Calculated properties

KHCl2 (R-3m) / HISS / elastic constant C33: 24.17 GPa / elastic constant C44: 1.41 GPa / Poisson's ratio (Hill average): 0.406 / longitudinal speed of sound in a polycrystal: 3.174 km/s / transverse speed of sound in a polycrystal: 1.262 km/s / elastic Debye temperature: 135.5 K
Ag3GaTe4 (silver gallium telluride) (I-42m) / DFT (PBEsol) / elastic constant C33: 60.69 GPa / elastic constant C44: 11.39 GPa / Poisson's ratio (Hill average): 0.429
Sn2TeSe6 (P-31m), on the lattice of Sn2TeS6 / rev-vdW-DF2 / elastic constant C33: 66.96 GPa / elastic constant C44: 19.76 GPa / Poisson's ratio (Hill average): 0.329
Ni-Pd-Cu-Sn compound Ni2PdCuSn4 (P-3m1) / r2SCAN meta-GGA / elastic constant C33: 168.5 GPa / elastic constant C44: 72.63 GPa / Poisson's ratio (Hill average): 0.323 / longitudinal speed of sound in a polycrystal: 4.488 km/s / transverse speed of sound in a polycrystal: 2.295 km/s / elastic Debye temperature: 291.4 K
BaPtN (barium platinum nitride) (P42/mmc) / DFT (PBEsol) / elastic constant C33: 126.8 GPa / elastic constant C44: 33.71 GPa / Poisson's ratio (Hill average): 0.310 / longitudinal speed of sound in a polycrystal: 4.192 km/s / transverse speed of sound in a polycrystal: 2.200 km/s / elastic Debye temperature: 268.4 K
Sc-Cu-Li compound Sc3Cu2Li (P4/mmm) / HSE06 hybrid DFT / elastic constant C33: 58.03 GPa / elastic constant C44: 37.07 GPa / Poisson's ratio (Hill average): 0.243 / longitudinal speed of sound in a polycrystal: 4.970 km/s / transverse speed of sound in a polycrystal: 2.895 km/s / elastic Debye temperature: 358.9 K
Hf-Pd-Ni compound Hf3PdNi2 (P4/mmm) / r2SCAN meta-GGA / elastic constant C33: 208.8 GPa / elastic constant C44: 41.51 GPa / Poisson's ratio (Hill average): 0.395 / longitudinal speed of sound in a polycrystal: 4.062 km/s / transverse speed of sound in a polycrystal: 1.690 km/s / elastic Debye temperature: 223.3 K
ordered TiS1.5Te0.5 (P3m1) / rVV10 / elastic constant C33: 47.27 GPa / elastic constant C44: 11.12 GPa / Poisson's ratio (Hill average): 0.256
Sc-Pd-Al compound ScPd2Al3 (P6/mmm) / r2SCAN meta-GGA / elastic constant C33: 288.4 GPa / elastic constant C44: 72.70 GPa / Poisson's ratio (Hill average): 0.261 / longitudinal speed of sound in a polycrystal: 6.324 km/s / transverse speed of sound in a polycrystal: 3.595 km/s / elastic Debye temperature: 466.5 K
CoNi2Si4 (cobalt nickel silicide) (R-3m) / DFT (PBEsol) / elastic constant C33: 338.2 GPa / elastic constant C44: 112.5 GPa / Poisson's ratio (Hill average): 0.336 / longitudinal speed of sound in a polycrystal: 6.994 km/s / transverse speed of sound in a polycrystal: 3.474 km/s / elastic Debye temperature: 498.4 K
Hf2Zr2C3O (R-3m), P = 15 GPa / HSE06 hybrid DFT / elastic constant C33: 494.1 GPa / elastic constant C44: 210.0 GPa / Poisson's ratio (Hill average): 0.225 / longitudinal speed of sound in a polycrystal: 7.304 km/s / transverse speed of sound in a polycrystal: 4.353 km/s / elastic Debye temperature: 630.1 K
tin monophosphide (R-3m) / r2SCAN+D3(BJ) / elastic constant C33: 40.90 GPa / elastic constant C44: 13.40 GPa / Poisson's ratio (Hill average): 0.237